Simulation summary

TlMn2S4 (P2/m) by DFT (r2SCAN) => calculated density 4.63 g/cm^3, formation energy with respect to competing phases 3 meV/atom, atomization energy per atom 3.65 eV per atom, electronic density of states at the Fermi level N(E_F) 0.41 per eV per atom
MgCdSn₂As₄ (I4̄) by r²SCAN+rVV10 => calculated density 5.06 g/cm^3, formation energy with respect to competing phases 0 meV/atom, atomization energy per atom 3.08 eV per atom
InSnTe₂ (R3̄m) by r²SCAN+rVV10 => calculated density 6.62 g/cm^3, formation energy with respect to competing phases 40 meV/atom, atomization energy per atom 3.10 eV per atom, electronic density of states at the Fermi level N(E_F) 0.43 per eV per atom
Sc₆N₅ (C2/m) by DFT (r2SCAN) => calculated density 4.09 g/cm^3, formation energy with respect to competing phases -18 meV/atom, atomization energy per atom 6.38 eV per atom, electronic density of states at the Fermi level N(E_F) 0.20 per eV per atom
Mg₈Ag (Cmcm) by DFT (r2SCAN) => calculated density 2.62 g/cm^3, formation energy with respect to competing phases 26 meV/atom, atomization energy per atom 1.87 eV per atom, electronic density of states at the Fermi level N(E_F) 0.288 per eV per atom
Ti₄TaC₄ (I4/m) by DFT (r2SCAN) => calculated density 6.78 g/cm^3, formation energy with respect to competing phases 55 meV/atom, atomization energy per atom 7.25 eV per atom, electronic density of states at the Fermi level N(E_F) 0.43 per eV per atom
Fe₈Co₂Ge (C2/m) by DFT (r2SCAN) => calculated density 8.17 g/cm^3, formation energy with respect to competing phases 53 meV/atom, atomization energy per atom 4.67 eV per atom, electronic density of states at the Fermi level N(E_F) 0.49 per eV per atom
La₂Cu₂MgO₆ (I4/mmm) by r²SCAN+U => calculated density 6.51 g/cm^3, formation energy with respect to competing phases 126 meV/atom
Sc₂SeS (P4/mmm) by DFT (r2SCAN) => calculated density 4.38 g/cm^3, formation energy with respect to competing phases 91 meV/atom, atomization energy per atom 5.31 eV per atom, electronic density of states at the Fermi level N(E_F) 0.56 per eV per atom
ScPt₂ (I4₁/amd) by DFT (r2SCAN) => calculated density 14.77 g/cm^3, formation energy with respect to competing phases -27 meV/atom, atomization energy per atom 6.35 eV per atom, electronic density of states at the Fermi level N(E_F) 0.35 per eV per atom
Cu₂In₂SiS₆ (Cc) by r²SCAN+rVV10 => calculated density 4.28 g/cm^3, formation energy with respect to competing phases 41 meV/atom, atomization energy per atom 3.98 eV per atom [lab value: Cu2In2SiS6 (monoclinic): density 4.2342 g/cm³ (X-ray density)]
Pt₁₃Ag₃ (P6̄m2) by DFT (r2SCAN) => calculated density 19.05 g/cm^3, formation energy with respect to competing phases 60 meV/atom, atomization energy per atom 5.12 eV per atom, electronic density of states at the Fermi level N(E_F) 0.98 per eV per atom
SrNb₄O₆ (P4/mmm) by DFT (r2SCAN) => calculated density 6.52 g/cm^3, formation energy with respect to competing phases 12 meV/atom, atomization energy per atom 6.69 eV per atom, electronic density of states at the Fermi level N(E_F) 0.21 per eV per atom
CsZnScS₃ (Cmcm) by DFT (r2SCAN) => calculated density 3.73 g/cm^3, formation energy with respect to competing phases -19 meV/atom, atomization energy per atom 4.18 eV per atom
BaZnO₂ (P3₁21) by DFT (r2SCAN) => calculated density 5.80 g/cm^3, formation energy with respect to competing phases -11 meV/atom, atomization energy per atom 4.56 eV per atom
Cu₂ZnGeTeS₃ (Cm) by DFT (r2SCAN) => calculated density 4.96 g/cm^3, formation energy with respect to competing phases 52 meV/atom, atomization energy per atom 3.47 eV per atom